Simulation summary

Nb5Ge3 in I4/mcm, interstitial O by r2SCAN => binding energy for single-O insertion 2.38 eV, excess volume of the cell with one added O atom over the pristine cell 10.6 Å³, ΔM_tot of the cell on adding one O atom 0.00 μ_B
TiFe in #221, interstitial oxygen atom by r2SCAN => binding energy for single-O insertion 3.14 eV, excess volume of the cell with one added O atom over the pristine cell 7.6 Å³, ΔM_tot of the cell on adding one O atom 0.00 μ_B
Hf2Sn in #194, interstitial oxygen atom by r2SCAN => binding energy for single-O insertion 3.33 eV, excess volume of the cell with one added O atom over the pristine cell 13.9 Å³, ΔM_tot of the cell on adding one O atom 0.00 μ_B
CaCo3As8O16 in #118, oxygen self-interstitial by r²SCAN+U => binding energy for single-O insertion 1.14 eV, excess volume of the cell with one added O atom over the pristine cell 2.9 Å³, ΔM_tot of the cell on adding one O atom 0.00 μ_B, magnitude of ΔV on incorporation of one O atom 2.9 Å³
TiP-type HfAs, interstitial oxygen atom by r2SCAN => binding energy for single-O insertion 2.07 eV, excess volume of the cell with one added O atom over the pristine cell 10.4 Å³, ΔM_tot of the cell on adding one O atom 0.00 μ_B
Ti5Mo3 in #25, interstitial oxygen atom by r2SCAN => binding energy for single-O insertion 6.07 eV, excess volume of the cell with one added O atom over the pristine cell 3.3 Å³, ΔM_tot of the cell on adding one O atom 0.00 μ_B
Sr13Nb4O23 in #5, oxygen self-interstitial by r2SCAN => binding energy for single-O insertion 0.63 eV, excess volume of the cell with one added O atom over the pristine cell 1.3 Å³, ΔM_tot of the cell on adding one O atom 0.00 μ_B
Ta11WB6 in #8, interstitial oxygen atom by r2SCAN (remark: sensitive to the k-mesh) => binding energy for single-O insertion 0.90 eV
barium trimolybdate (BaMo3O10) in #14, oxygen self-interstitial by r2SCAN => binding energy for single-O insertion -0.85 eV, excess volume of the cell with one added O atom over the pristine cell 16.8 Å³, ΔM_tot of the cell on adding one O atom 0.00 μ_B
Ti2Ge in #129, interstitial oxygen atom by r2SCAN => binding energy for single-O insertion 4.45 eV, excess volume of the cell with one added O atom over the pristine cell 5.7 Å³, ΔM_tot of the cell on adding one O atom 0.00 μ_B
Sr6Nb2O11 in #1, oxygen self-interstitial by r²SCAN+rVV10 => binding energy for single-O insertion -0.17 eV, excess volume of the cell with one added O atom over the pristine cell 4.1 Å³, ΔM_tot of the cell on adding one O atom 0.00 μ_B
Ruddlesden-Popper Sr2TiO4 in I4/mmm, interstitial O by r2SCAN => binding energy for single-O insertion -0.68 eV, excess volume of the cell with one added O atom over the pristine cell 7.5 Å³, ΔM_tot of the cell on adding one O atom 0.00 μ_B
Ca2MnAlO5 in #46, oxygen self-interstitial by r²SCAN+U => binding energy for single-O insertion -0.66 eV, excess volume of the cell with one added O atom over the pristine cell 6.5 Å³, ΔM_tot of the cell on adding one O atom 0.00 μ_B, magnitude of ΔV on incorporation of one O atom 6.5 Å³
Ba3SnO5 in #123, oxygen self-interstitial by r2SCAN => binding energy for single-O insertion 0.80 eV, excess volume of the cell with one added O atom over the pristine cell 6.8 Å³
Hf2BSb in #194, interstitial oxygen atom by r2SCAN => binding energy for single-O insertion 2.99 eV, excess volume of the cell with one added O atom over the pristine cell 8.8 Å³, ΔM_tot of the cell on adding one O atom 0.00 μ_B
Zr2Sn in #194, interstitial oxygen atom by PBEsol => binding energy for single-O insertion 3.10 eV, excess volume of the cell with one added O atom over the pristine cell 11.1 Å³, ΔM_tot of the cell on adding one O atom 0.00 μ_B